When a 2D form of rhombohedral Bi₂Te₃ (3 layers) is calculated with rev-vdW-DF2, the CBM depth below vacuum is 4.74 eV. When Bi2Te3 (R-3m) is measured, the electron affinity is 5.2 eV. When a 2D form of HfSn₂S₆ (C2/m) (1 layer) is calculated with r2SCAN+D3(BJ), the CBM depth below vacuum is 5.53 eV. When the MgZn₂Te₃(100) surface (I4̄m2) (10.9 Å film) is calculated with r2SCAN+D4, the CBM depth below vacuum is 3.22 eV. When a 2D form of BiSbTe₃ (P2₁/m) (2 layers) is calculated with r2SCAN+D3(BJ), the CBM depth below vacuum is 4.31 eV. When the MgCd₂ZnSe₄(112̄0) surface (P3m1) (6.3 Å film) is calculated with r2SCAN meta-GGA, the CBM depth below vacuum is 3.65 eV. We ran DFT-LDA on the (11-20) surface of GaB2P2Sb (P3m1) (3.6 Å film) and found that its CBM depth below vacuum is 4.27 eV. When the Mg₂CdHgSe₄(010) surface (Cm) (4.3 Å film) is calculated with DFT-LDA, the CBM depth below vacuum is 3.95 eV. When the RbCaSb(100) surface (P4/nmm) (13.3 Å film) is calculated with HSE06 hybrid DFT, the CBM depth below vacuum is 2.28 eV.